Simulation summary

We ran r²SCAN on BaNpTiO6 (P-31c, trigonal) and found that its absolute value of the spin moment μS at the Np site (SOC included) is 0.93 Bohr magnetons and its net spin magnetisation including spin-orbit coupling is 0.94 μB per formula unit. When Ac2ZnCoO6 (Fm-3m, cubic) is calculated with r2SCAN+U, the absolute value of the spin moment μS at the Co site (SOC included) is 1.08 Bohr magnetons. When RbBa2PuI8 (P2/m, monoclinic) is calculated with r2SCAN+U, the absolute value of the spin moment μS at the Pu site (SOC included) is 4.77 Bohr magnetons and the net spin magnetisation including spin-orbit coupling is 4.87 μB per formula unit. We ran r²SCAN on FeCo4Pt5 (Pmmm, orthorhombic) and found that its absolute value of the spin moment μS at the Fe site (SOC included) is 3.32 Bohr magnetons, its absolute value of the spin moment μS at the Co site (SOC included) is 2.17 Bohr magnetons, its absolute value of the spin moment μS at the Pt site (SOC included) is 0.38 Bohr magnetons and its net spin magnetisation including spin-orbit coupling is 13.23 μB per formula unit. We ran r²SCAN on TaCoPd (C2/m) and found that its absolute value of the spin moment μS at the Co site (SOC included) is 1.54 Bohr magnetons. We ran r2SCAN+U on Tl2UCl6 (P21/c, monoclinic) and found that its absolute value of the spin moment μS at the U site (SOC included) is 1.77 Bohr magnetons and its net spin magnetisation including spin-orbit coupling is 1.90 μB per formula unit. We ran r²SCAN on WCrCoIr (Pmmm) and found that its absolute value of the spin moment μS at the W site (SOC included) is 0.28 Bohr magnetons, its absolute value of the spin moment μS at the Cr site (SOC included) is 2.05 Bohr magnetons, its absolute value of the spin moment μS at the Co site (SOC included) is 0.93 Bohr magnetons and its net spin magnetisation including spin-orbit coupling is 0.95 μB per formula unit. We ran r2SCAN+U on Cs2Ac2PuO6 (C2/m, monoclinic) and found that its absolute value of the spin moment μS at the Pu site (SOC included) is 3.41 Bohr magnetons and its net spin magnetisation including spin-orbit coupling is 3.86 μB per formula unit. We ran r²SCAN on VCrIrAl (F-43m, cubic) and found that its absolute value of the spin moment μS at the V site (SOC included) is 1.13 Bohr magnetons, its absolute value of the spin moment μS at the Cr site (SOC included) is 2.01 Bohr magnetons and its net spin magnetisation including spin-orbit coupling is 1.00 μB per formula unit. When NaMnNpBr6 (P-31c) is calculated with r2SCAN+U, the absolute value of the spin moment μS at the Mn site (SOC included) is 4.57 Bohr magnetons and the absolute value of the spin moment μS at the Np site (SOC included) is 3.64 Bohr magnetons. We ran r2SCAN+U+rVV10 on Tl2HgMnBr6 (P-1, triclinic) and found that its absolute value of the spin moment μS at the Mn site (SOC included) is 4.49 Bohr magnetons. We ran r²SCAN on Mn3NiPt4 (I4/mmm, tetragonal) and found that its absolute value of the spin moment μS at the Mn site (SOC included) is 3.97 Bohr magnetons, its absolute value of the spin moment μS at the Ni site (SOC included) is 1.06 Bohr magnetons and its absolute value of the spin moment μS at the Pt site (SOC included) is 0.16 Bohr magnetons.